Computed values

With DD-PBE0 on HSE06 geometries, we obtain for Co on Ti's site in anatase TiO2 (I41/amd) (charge +1, spin 1, about Cs symmetry, nucleus: Ti with 6 O at 1.93 to 1.97 Å, 3.72 Å from the atom with the most spin) (remark: not checked against measurements; a lower, rearranged state exists) a CQ(⁴⁷Ti) of 10.7 MHz. With DD-PBE0 on HSE06 geometries, we obtain for a Ti–F defect pair (Ti_Hf–F_O) in zircon-type HfSiO4 (charge 0, spin 1/2, about Cs symmetry, nucleus: Ti with 7 O at 2.01 to 2.33 Å, part of the defect and with the most spin) (remark: not checked against measurements; the sign means little, as η is near 1) a CQ(⁴⁷Ti) of -38.7 MHz. Calculations on Co at the Ti position in tetragonal TiSrO3 (I4/mcm) (charge +1, spin 1, about C1 symmetry, nucleus: Ti with 6 O at 1.84 to 2.11 Å, 3.96 Å from the atom with the most spin) with PBEsol on HSE06 geometries (remark: not checked against measurements; a lower, rearranged state exists; some of the distortion may be the host's own) yield a CQ(⁴⁷Ti) of 13.7 MHz. Calculations on a Ti–Si defect pair (Ti_Hf–Si_Hf) in baddeleyite-type HfO2 (charge +1, spin 1/2, about C1 symmetry, nucleus: Ti with 6 O at 1.81 to 2.28 Å, part of the defect, 3.16 Å from the atom with the most spin) with DD-PBE0 on HSE06 geometries (remark: not checked against measurements; a lower, rearranged state exists) yield a CQ(⁴⁷Ti) of 32.8 MHz. Calculations on a Ti–C defect pair (Ti_Si–C_Si) in 4H-SiC (4H polytype, charge -1, spin 1/2, on the quasi-cubic site of Si and the quasi-cubic site of Si, about C1 symmetry, nucleus: Ti with 4 C at 2.05 to 2.10 Å, part of the defect and with the most spin) with DD-PBE0 on HSE06 geometries (remark: not checked against measurements) yield a CQ(⁴⁷Ti) of 29.5 MHz. Calculations on La on Zr's site next to Ti on Hf's site in HfZrO4 (Pc) (polar orthorhombic phase, Hf and Zr in alternate (001) planes, charge 0, spin 1/2, about C1 symmetry, nucleus: Ti with 7 O at 1.82 to 2.59 Å, part of the defect, 2.59 Å from the atom with the most spin) with r2SCAN on HSE06 geometries (remark: not checked against measurements; a lower, rearranged state exists) yield a CQ(⁴⁷Ti) of -24.1 MHz. Calculations on Ti in an interstitial position in Ge-I (at the measured lattice, charge +2, spin 1, about C3v symmetry, nucleus: Ti with 10 Ge at 2.57 to 2.93 Å, part of the defect and with the most spin) with r2SCAN on HSE06 geometries (remark: not checked against measurements; a mean over unlike nuclei or directions) yield a CQ(⁴⁷Ti) of 12.2 MHz.